{"compound": "otherwise H-covered Si(001)-2×1", "system": "band of the umbrella of GeH3 bonded to Ge (2 modes per cell) at the reacting site after the step Ge2H6(g) → GeH3* + GeH3* (at neighbouring atoms of two dimers in one row (bare Ge and bare Ge)), 2.4 nm² cell", "method": "PBEsol", "remark": "the product may have lower forms", "intensity-weighted band center in the harmonic approximation [cm^-1]": 740}
{"compound": "amorphous indium gallium zinc oxide with an atomic ratio of In:Ga:Zn = 1:1:2", "system": "Ga atom (bonded to 4 O at 1.82 to 1.88 Å), pristine, quenched model 4", "method": "HSE06 on r2SCAN geometries", "remark": "such values missed their lab check; a learned potential made the glass", "⁷¹Ga quadrupolar coupling constant C_Q [MHz]": -14.9}
{"compound": "bare Ge(100), with buckled dimers (p(2×2))", "system": "reaction SnCl4 → SnCl3* + Cl*, 1.28 nm² cell, gas at 10 Pa", "method": "transition-state theory on rev-vdW-DF2//r2SCAN+rVV10", "remark": "this method missed its lab check on sticking probabilities; a lower path may exist; an upper limit; no saddle was found; with estimated vibrations", "log10 of the net turnover frequency in s⁻¹ at 150 °C, neglecting competing reactions": 4.2, "log10 of the net turnover frequency in s⁻¹ at 250 °C, neglecting competing reactions": 4.2, "log10 of the net turnover frequency in s⁻¹ at 350 °C, neglecting competing reactions": 4.1, "log10 of the net turnover frequency in s⁻¹ at 450 °C, neglecting competing reactions": 4.0}
{"compound": "wurtzite Al0.75Sc0.25N with Ga on 8.33% of the cation sites", "system": "(0001) film at -2% biaxial strain, one quasi-random Al32Sc12Ga4N48 cell", "method": "r2SCAN+rVV10", "density [g/cc]": 3.679, "effective polar phonon frequency (⊥ c) [cm^-1]": 638, "ω_eff,∥ of the polar phonons (∥ c) [cm^-1]": 555}
{"compound": "hydrogen interstitial defect in a-In-Zn-O, In/Zn = 5/1", "system": "number of atoms: 174, sample index: 6, Fermi level: CBM, reference: ½H₂", "method": "DD-PBE0", "remark": "a learned potential made the glass; the activation energy is too high, to judge by measurements", "sum of the lowest formation energy and the long-range migration barrier, charge +1 [eV]": -0.07}
{"compound": "amorphous In-Ga-Zn oxide (In:Ga:Zn = 3:1:2)", "system": "O atom (bonded to 1 In, 1 Ga and 1 Zn; 3.51 Å from the defect) at an O vacancy (charge 0; the missing O was bonded to 1 In, 2 Ga and 1 Zn; nearest metals In at 1.7 Å, Ga at 2.0 Å, Zn at 2.1 Å, Ga at 2.2 Å and In at 3.7 Å)", "method": "HSE06 on r2SCAN geometries", "remark": "such values missed their lab check; a learned potential made the glass; it may ionize in a larger cell", "¹⁷O quadrupole coupling constant (C_Q) [MHz]": 5.02}
{"compound": "clean cubic TaN(100) in a distorted geometry", "system": "I atom (bonded to Ta of the surface) of reacted SiH2I2 (split into H2ISi (on Ta) and I (on Ta)), θ = 0.65 nm⁻²", "method": "r2SCAN on r2SCAN+rVV10 geometries", "remark": "the thin slab distorts; the surface is metastable, as it has a lower form; other products may be lower", "net Bader charge of the iodine atom in the ground state [e]": -0.56, "q_Bader(I) with the core hole (hole charge included) [e]": 0.02, "gain in QTAIM electron population of the adsorbate due to the core hole (exaggerates the charge transfer)": 0.48}
{"compound": "non-crystalline InGaZnO₄", "system": "O atom (bonded to 1 In, 1 Ga and 1 Zn; 3.16 Å from the defect) at interstitial H (charge +1; as a hydroxyl; nearest metals Ga at 2.4 Å, Ga at 2.7 Å, Zn at 2.7 Å, Ga at 2.8 Å and Ga at 3.2 Å)", "method": "HSE06 on r2SCAN geometries", "remark": "such values missed their lab check; a learned potential made the glass; includes a lasting rearrangement of the glass", "¹⁷O quadrupole coupling constant (C_Q) [MHz]": 5.42}
{"compound": "amorphous SiO₂ with a methylated surface, used as a model of SiOCH, having 2.8 Si-CH₃ and 1.4 OH per square nanometer", "system": "reaction Ru(tmm)(CO)3 → Ru(tmm)(CO)2* + CO (Ru(tmm)(CO)3 = tricarbonyl(trimethylenemethane)ruthenium) at a full inhibitor layer of (dimethylamino)trimethylsilane (bound by SiMe3(NMe2) + H* → SiC3H9* + C2H7N; 0.7 per nm²), 1.45 nm² surface unit cell", "method": "rev-vdW-DF2//r2SCAN+rVV10", "remark": "not checked against measurements; one patch of a glass that a learned potential made; the slab may have a lower form", "saddle-point energy relative to the isolated reactants [eV]": 1.43, "ΔE‡ (from the adsorbed state) [eV]": 1.91, "inhibitor-induced shift in transition-state energy (inhibited minus uninhibited surface, each at its best site) [eV]": 0.22, "final-state energy with products adsorbed, relative to reactants at infinite separation [eV]": 1.25, "net reaction energy with reactants and products at infinite separation [eV]": 1.45}
{"compound": "zinc-blende InAs", "space_group": "F-43m", "system": "Li on In's site", "method": "r2SCAN+rVV10", "minimum Li–As interatomic distance in charge state -2 [Å]": 2.45, "off-center displacement of Li (charge state -2) [Å]": 0.15}
{"compound": "*NO → *N + *O on the mixed N/Ti-terminated TiN(100) surface", "method": "harmonic transition-state theory on optB88-vdW//rev-vdW-DF2", "remark": "the same calculation in rev-vdW-DF2 missed its lab check on barriers", "log10 of the forward rate constant in s⁻¹ at 200 °C": 3.2, "log10 of the forward rate constant in s⁻¹ at 300 °C": 4.9, "log10 of the forward rate constant in s⁻¹ at 400 °C": 6.1, "log10 kb (s⁻¹ per site, unit coverages) at 300 °C": -5.0}
{"compound": "a free-standing (-111) film of 5 cation layers cut from monoclinic (P21/c) HfO2", "system": "2×1 cell, bare", "method": "PBEsol on r2SCAN+rVV10 geometries", "remark": "not checked against measurements", "γ_surf (mean of both faces) [J/m^2]": 1.18, "energy above the bulk monoclinic (P21/c) polymorph [meV per cation]": 320.6, "absolute difference in E_vac between the top and bottom surfaces [eV]": 0.00}
{"compound": "gas-phase abstraction reaction of GeH₄ with CH₃ to give GeH₃ and CH₄", "method": "transition-state theory with Eckart tunneling on ωB97M-V//ωB97X-D3(BJ)", "log10 of the high-pressure-limit rate constant (cm³ molecule⁻¹ s⁻¹) at 100 °C": -14.2, "log10 of the high-pressure-limit rate constant (cm³ molecule⁻¹ s⁻¹) at 200 °C": -13.5, "log10 of the high-pressure-limit rate constant (cm³ molecule⁻¹ s⁻¹) at 300 °C": -13.0, "log10 of the high-pressure-limit rate constant (cm³ molecule⁻¹ s⁻¹) at 400 °C": -12.6}
{"compound": "orthorhombic Hf0.5Zr0.5O2(100) on amorphous SiO2", "system": "O atom (bonded to 1 Zr at 1.89 Å and 1 Hf at 1.94 Å with an angle of 124°; 5.1 Å from the defect's centre; 0.1 Å into the orthorhombic Hf0.5Zr0.5O2 from the interface) at an O vacancy (charge 0; 0.7 Å into the amorphous SiO2 from the interface) in a stack", "method": "PBEsol ΔSCF on HSE06 geometries", "remark": "atoms' shifts narrowly missed their lab check; one small model of the interface; the alloy is an ordered stand-in; atoms move off their sites", "final-state part of the O 1s CLS vs. the mean line in the interior of defect-free o-Hf₀.₅Zr₀.₅O₂ [eV]": 0.06}
{"compound": "rock-salt TiC", "space_group": "Fm-3m", "system": "r2SCAN structure", "method": "PBEsol + Boltzmann transport with a constant mean free path", "remark": "not checked against measurements", "orbital contribution to the transverse MR ratio (3-axis avg., B·λ = 100 T·nm) [%]": 1.3, "orbital contribution to the transverse MR ratio (3-axis avg., B·λ = 1000 T·nm) [%]": 55, "ordinary (orbital) longitudinal magnetoresistance averaged over three axes at a field–mean-free-path product of 100 T nm [%]": 0.14, "ordinary (orbital) longitudinal magnetoresistance averaged over three axes at a field–mean-free-path product of 1000 T nm [%]": 3.1}
{"compound": "CH₃ adsorbed on Ni-terminated δ-Ni₂Si(100) (axes b < a < c)", "method": "rev-vdW-DF2", "remark": "this method missed its lab check on binding energies", "Gibbs free energy change on adsorption (harmonic) at 200 °C and 10 Pa [eV]": -0.91, "Gibbs free energy change on adsorption (harmonic) at 300 °C and 10 Pa [eV]": -0.66, "Gibbs free energy change on adsorption (harmonic) at 400 °C and 10 Pa [eV]": -0.42}
{"compound": "atomic N adsorbed on 4H-SiC(0001), with one OH on each top Si atom", "system": "θ = 1.02 nm⁻²", "method": "r2SCAN+rVV10", "remark": "an idealized termination; at best metastable, as a reacted form is lower in r2SCAN+rVV10", "Bader charge on the adsorbate (net, positive for electron loss) [e]": 0.00, "change in vacuum level on adsorption [eV]": 0.02, "absolute value of the Hirshfeld magnetic moment on the adsorbate [μ_B]": 2.93}
{"compound": "gaseous Ti(SH)4", "system": "name: tetrakis(sulfanyl)titanium", "method": "PBE0-D3(BJ)//ωB97X-D3(BJ)", "remark": "not checked against measurements", "vertical ionization energy [eV]": 9.50, "adiabatic ionization energy [eV]": 8.91, "EA (vertical) [eV]": 1.92, "adiabatic electron affinity EA_ad [eV]": 2.48, "anion vertical detachment energy [eV]": 2.85}
{"compound": "initially clean bixbyite Y₂O₃(111) with 4.6 O atoms per nm² each replaced by 2 Cl", "system": "reaction O(surface) + 2 HCl(g) → 2 Cl(surface) + H2O(g), surface unit cell of 1.94 nm²", "method": "rev-vdW-DF2//r2SCAN+rVV10", "remark": "not checked against measurements; a rebuilt layer, which a real surface needn't reach", "mean energy of reaction for building up this coverage from zero [eV]": -2.43, "incremental reaction energy, averaged from 3.1 per nm² up to this coverage [eV]": -1.48}
{"compound": "gaseous Hf(NEtMe)", "system": "name: (ethylmethylamido)hafnium", "method": "binary-encounter-Bethe (BEB) theory on Hartree-Fock orbitals with an ωB97M-V threshold", "remark": "not checked against measurements; Hartree-Fock's electronic state may differ from DFT's", "total ionisation cross section σ_ion for 8 eV electrons [Å²]": 1.19, "total ionisation cross section σ_ion for 10 eV electrons [Å²]": 2.66, "total ionisation cross section σ_ion for 12 eV electrons [Å²]": 4.03, "total ionisation cross section σ_ion for 15 eV electrons [Å²]": 5.89, "total ionisation cross section σ_ion for 20 eV electrons [Å²]": 9.13, "total ionisation cross section σ_ion for 30 eV electrons [Å²]": 13.3}
{"compound": "SiGe (F-43m) with B replacing 1.56% of the Ge atoms (3.7×10²⁰ cm⁻³)", "system": "ordered alloy, neutral dopants in a periodic supercell, undoped r2SCAN lattice parameters, without SOC", "method": "r2SCAN", "remark": "the same calculation in HSE06 missed its lab check", "optical effective mass of the undoped host at the same hole concentration in the rigid-band approximation [mₑ]": 0.298, "unscreened plasma energy of the undoped host in the rigid-band approximation at the same hole concentration [eV]": 1.30}
{"compound": "wurtzite-structure GaN with 16.7% of its cation sites occupied by Gd", "system": "(0001) epitaxial film, +2% biaxial strain, alloy modeled by one Ga₄₀Gd₈N₄₈ SQS", "method": "LDA", "remark": "not checked against measurements", "piezoelectrically stiffened longitudinal sound velocity along the c axis [km s⁻¹]": 6.57}
{"compound": "amorphous indium gallium zinc oxide with an atomic ratio of In:Ga:Zn = 2:1:1", "system": "Ga atom (with a share of the trapped electrons; neighbours O at 1.81, 1.85 and 1.93 Å; nearest metal In at 2.67 Å; 1.91 Å from the defect) at an O vacancy (charge 0; the missing O was bonded to 3 In and 1 Ga; nearest metals In at 1.8 Å, Ga at 1.9 Å, In at 2.6 Å, In at 3.4 Å and In at 3.6 Å)", "method": "LAK on r2SCAN geometries", "remark": "such values missed their lab check; a learned potential made the glass", "⁷¹Ga quadrupolar coupling constant C_Q [MHz]": 15.8, "asymmetry ηQ of the quadrupole coupling tensor": 0.69}
{"compound": "SnH⁻ + Cl dissociation channel of electron attachment to an isolated SnHCl molecule", "method": "CCSD(T)//ωB97X-D3(BJ)", "remark": "not checked against measurements", "thermodynamic threshold (T = 0 K) [eV]": 2.63}
{"compound": "the reaction CH3CC* → CH2CC* + H* on Si-terminated tetragonal MoSi2(112)", "method": "optB88-vdW//rev-vdW-DF2", "remark": "the same calculation in rev-vdW-DF2 missed its lab check; the surface itself rearranges", "activation energy (Ea) relative to the adsorbed reactant state [eV]": 1.71}
{"compound": "monoclinic P21/c Hf₀.₅Zr₀.₅O₂ doped with 25% Ti on the cation sites", "system": "unstressed, disorder represented by a single Hf₁₂Zr₁₂Ti₈O₆₄ quasirandom cell", "method": "HSE06 on r2SCAN+rVV10 geometries", "remark": "not checked against measurements", "ΔE vs. Pca2_1 [meV per formula unit]": -84.1}
{"compound": "monoclinic (P21/c) HfO2 with Sb on 18.8% of the cation sites and compensating vacancies on 4.69% of the O sites", "system": "stress-free, one quasi-random Hf26Sb6O61 cell", "method": "LDA", "mean strain-clamped static permittivity, electronic plus ionic": 20.4, "minimum principal value of the static relative permittivity tensor at fixed strain": 17.3, "middle eigenvalue of the static dielectric tensor at fixed strain": 20.5, "largest principal static dielectric constant at fixed strain": 23.3}
{"compound": "B-substituted ZnO (P63mc, Zn-site dopant fraction 6.25%, dopant concentration 2.6×10²¹ cm⁻³)", "system": "periodic dopants in the neutral charge state, lattice vectors of the r2SCAN-relaxed undoped host, spin-orbit effects omitted", "method": "LAK on r2SCAN geometries", "remark": "the same calculation in HSE06 missed its lab check; the Fermi level is uncertain", "Fermi level relative to the valence band maximum [eV]": 2.796, "doping-induced increase in optical bandgap [eV]": 1.559}
{"compound": "gaseous TaF2⁻", "system": "triplet, anion of: tantalum difluoride", "method": "ωB97X-D3(BJ)", "remark": "a ground state's spin is unsure", "distance from central Ta to ligand F [Å]": 1.924, "F–Ta–F valence angle [°]": 180}
{"compound": "Ru(0001) surface, no adsorbates or surface termination groups", "system": "reaction NMe2* → NMe* + CH3* (ligand's decomposition on a metal; following HNMe2 → NMe2* + H), surface cell area 1.01 nm²", "method": "transition-state theory on RPBE//r2SCAN+rVV10", "remark": "a lower path may exist", "log₁₀ of the first-order rate constant for barrier crossing at 100 °C, in s⁻¹": -5.5, "log₁₀ of the first-order rate constant for barrier crossing at 200 °C, in s⁻¹": -1.5, "log₁₀ of the first-order rate constant for barrier crossing at 300 °C, in s⁻¹": 1.1, "log₁₀ of the first-order rate constant for barrier crossing at 400 °C, in s⁻¹": 2.9}
{"compound": "amorphous indium gallium zinc oxide with an atomic ratio of In:Ga:Zn = 2:3:1", "system": "Zn atom (bonded to 4 O at 1.84 to 2.00 Å), pristine, quenched model 2", "method": "r2SCAN with semicore states", "remark": "such values missed their lab check; a learned potential made the glass", "zinc-67 quadrupolar coupling C_Q [MHz]": -23.8}
{"compound": "thermal ALD of PtSi on Si-terminated PtSi(011) (axes b < a < c) from PtCl2(CO)2, then Si3H8", "system": "doses: 10 Pa for 2 s then 100 Pa for 10 s, with 5 s purges", "method": "a mean-field microkinetic model on rev-vdW-DF2 (worse than guessing on published processes)", "remark": "this model missed its lab check; growth from the precursor alone may be false; the model has no sink for the precursor's carbon, so any that stays limits growth; some by-products' volatility is assumed; saturation is unsure, as dense layers rebuild the surface; self-limited growth; the amount may depend on the film's assumed reach", "net growth per cycle of platinum at a deposition temperature of 300 °C [atoms/nm²]": 9.6, "net growth per cycle of silicon at a deposition temperature of 300 °C [atoms/nm²]": 9.6, "net growth per cycle of platinum at a deposition temperature of 400 °C [atoms/nm²]": 15, "net growth per cycle of silicon at a deposition temperature of 400 °C [atoms/nm²]": 15}